VZnGa in P63/mmc by r2SCAN => density 7.214 g/cc, nearest-neighbor distance averaged over all atoms 2.549 Å, unit-cell parameter a 4.234 Å, c lattice constant 5.516 Å, mean bond length between the V site and its 14 nearest neighbours 2.800 Å
Rh3Ni5 in I-4m2 by PET-OMat-S (machine-learned potential) => C44 127.5 GPa, polycrystalline Poisson's ratio ν (Hill average) 0.298, polycrystalline longitudinal elastic wave velocity v_l 5.536 km/s, v_t (polycrystal) 2.971 km/s, Debye temperature from elastic constants 429.8 K
Mg2Au3Ag4 in C2/m, pressurized to 20 GPa by PBEsol => N(E) within ~0.2 eV of E_F 0.220 states/eV per atom
Ba2WAuO6 in C2/m by HSE06 (remark: doubtful: it includes the strain energy of another functional's geometry) => ΔH_f -2.07 eV/atom
dicobalt triselenide (Co2Se3) in P21/m, +0.5% uniaxial deformation along [001] by r2SCAN => longest Co–neighbour distance in the first coordination sphere 2.797 Å
LiSc4Co2 in R-3m, on the lattice of LiSc4Ir2 by PET-OMat-S (machine-learned potential) => compression modulus 56 GPa
NaLa2TlSe3S in C2/m, C2/m order with 50% unlike pairs by vdW-DF2 (remark: doubtful: it includes the strain energy of another functional's geometry) => configurational energy (Pm ordering taken as zero) 10.45 meV atom⁻¹
MgIn2SiN4 in I-42m, +0.8% biaxial strain parallel to (001) by HSE06 => CBM effective mass 0.23 m_0